SiH3Cl adsorbed on Si-terminated NbSi2(10-12) precovered with 16.9 Nb per nm², 1.53 nm² cell
functional: rev-vdW-DF2
remark: an adsorbed state may be short-lived; it may split as it lands; the layer has a lower arrangement that the search missed; the layer is metastable
closest Si(ads)–Nb(surf) contact: 2.54 Å
closest H(ads)–Nb(surf) contact: 1.91 Å
r_max(Si–H), adsorbate-internal bonds: 1.71 Å
length of the Si–Cl bond in the adsorbed state: 2.09 Å